crystal & symmetry & system & method & remark & longitudinal speed of sound in a polycrystal [km/s] & transverse speed of sound in a polycrystal [km/s] & elastic Debye temperature [K] \\
\hline
CoCr5 & Cmmm & - & DFT (r2SCAN) & doubtful & 6.411 & 4.058 & 574.3 \\
PbPtTi & F-43m & using the HfPtPb cell parameters & DFT (PBEsol) & - & 3.641 & 1.877 & 224.2 \\
CoNb7 & Im-3m & - & PET-OMat-S (machine-learned potential) & - & 5.100 & 1.952 & 254.8 \\
ordered V6WSi0.5Ge0.5 & Fm-3 & - & PET-OMat-S (machine-learned potential) & - & 5.956 & 2.926 & 407.9 \\
AlIrLiV & F-43m & - & DFT (PBEsol) & - & 5.902 & 3.340 & 470.4 \\
Cu7W & Fm-3m & using the WRh7 cell parameters & PET-OMat-S (machine-learned potential) & - & 3.630 & 1.709 & 236.3 \\
CaIn3 & Pm-3m & using the CaPb3 cell parameters & MACE-MPA-0 (machine-learned potential) & - & 2.555 & 1.488 & 157.6 \\
FeO6Sr2Y & Fm-3m & - & MACE-MPA-0+D3(BJ) (machine-learned potential) & - & 6.312 & 3.429 & 480.3 \\